Calculated properties

gaseous Zr(vinyl)Cl3⁺, doublet, cation of: trichloro(vinyl)zirconium by ωB97X-D3(BJ) -> Hirshfeld charge of the zirconium atom 0.76 e, Hirshfeld group charge q(CH=CH₂) 0.46 e, Hirshfeld atomic charge of each Cl -0.07 e, Hirshfeld atomic spin population of zirconium 0.09, net spin population on the vinyl moiety from Hirshfeld partitioning 0.88, integrated spin density on each Cl atom (Hirshfeld partitioning) 0.01
amorphous SiO₂ with a surface OH density of 4.1 nm⁻², Sn atom (in C4H12N2Sn; bonded to 2 N, and to 2 O of the surface) of the adsorbed product of the step O-H* + O-Sn(NMe2)3* → (O)2Sn(NMe2)2* + HNMe2 (earlier: Sn(NMe2)4 binds at O-H and loses NMe2 as HNMe2), at a coverage of 0.69/nm² by r2SCAN ΔSCF on r2SCAN+rVV10 geometries (remark: its lab check passed, but had no case like this; one small patch, and a learned potential made the glass; the surface is metastable, as it has a lower form; its calibration, in a metal, may not carry over; the product may have lower forms) -> Sn 3d5/2 binding energy (referenced to the vacuum level of the adsorbate-free surface, calibrated to one measured line) 493.24 eV
hydrogen interstitial in a-Ga₂O₃ by DD-PBE0 (remark: a learned potential made the glass; not checked against measurements; in r2SCAN it would probably ionise first at some sites) -> std. dev. of the lowest single-hop energy barrier over sites, H migration among metal sites, charge state -1 0.47 eV
monoclinic (P21/c) HfO2 with Sc on 18.8% of the cation sites and compensating vacancies on 4.69% of the O sites, stress-free, one quasi-random Hf26Sc6O61 cell by r2SCAN+rVV10 (remark: not checked against measurements) -> K_VRH 199 GPa, modulus of rigidity (Hill average) 94 GPa
clean (0001) facet of Ru, reaction HfI4 → HfI3* + I* at a full inhibitor layer of aniline (bound by aniline → C6H6N* + ½ H2; 1.9 per nm²), simulation cell cross-section 1.57 nm² by r2SCAN+rVV10 (remark: an unconfirmed saddle; the inhibitors move aside, over an unknown barrier) -> TS bond length of the reacting Hf–I pair 3.63 angstrom, TS bond length of the reacting I–Ru pair 2.79 angstrom
gaseous WCp, name: (cyclopentadienyl)tungsten by binary-encounter-Bethe (BEB) theory on Hartree-Fock orbitals with an ωB97M-V threshold (remark: not checked against measurements; Hartree-Fock's electronic state may differ from DFT's; a ground state's spin is unsure; a structure keeps a stray imaginary mode) -> σ_max (total electron-impact ionization) 17.7 Å², position of the maximum in the electron ionisation cross-section 64 eV
Sn_Ti in TiSi₂(111) (C54 phase, Si-terminated, site depth 4.7 Å), a < b < c setting by r2SCAN+rVV10 on rescaled rev-vdW-DF2 geometries (remark: the same calculation in rev-vdW-DF2 missed its lab check on pure metals; the clean surface is partly reconstructed) -> substitution energy E_sub (Sn from solid α-Sn, Ti to solid Ti) 4.92 eV
zinc(II) oxide, As substituting for Zn (As_Zn), charge +2, spin 1/2, about C3v symmetry, nucleus: O with 1 As at 1.86 Å and 3 Zn at 2.09 to 2.14 Å, 1.86 Å from the atom with the most spin, mean of 3 alike by HSE (remark: this charge is never the stable one) -> isotropic hyperfine interaction with the oxygen-17 nucleus -169 MHz, anisotropic ¹⁷O hyperfine coupling constant b (A∥ = a + 2b) -27.9 MHz, ¹⁷O quadrupolar coupling constant CQ -5.31 MHz, ηQ 0.15, net spin within the atom's Voronoi cell 0.171 electrons, Ns↑ − Ns↓ in the atom's PAW sphere 0.019 electrons